| Crystal | Space group | Theory | Isochoric specific heat at 298 K [J/(g K)] |
|---|---|---|---|
| Ag2 Mn1 S4 Sn1 | I$\bar{4}$2m | DFT-r2SCAN | 0.357 |
| Li4NH | I41/a | DFT-r2SCAN | 2.31 |
| Ag2 Ge1 Se4 Zn1 | I$\bar{4}$ | DFT-r2SCAN | 0.285 |
| Al1 F1 O4 S1 | C2/c | DFT-r2SCAN | 0.762 |
| Ag2 Ge1 O6 Sc2 | C2/m | DFT-r2SCAN | 0.448 |
| Br1 H2 Sc1 | R$\bar{3}$m | r²SCAN+rVV10 | 0.451 |
| Sr2ZnSbN | P21/m | r²SCAN+rVV10 | 0.306 |
| zinc metaborate | C2/c | DFT-r2SCAN | 0.633 |
| Cs2ZrSe3 | Cmcm | r²SCAN+rVV10 | 0.244 |
| Ag1 Hg1 I1 S1 | P2$_1$2$_1$2$_1$ | r²SCAN+rVV10 | 0.204 |
| Al1 H1 O4 Si1 | P2$_1$/c | DFT-r2SCAN | 0.775 |
| Li1 Rb1 S1 | P4/nmm | DFT-r2SCAN | 0.551 |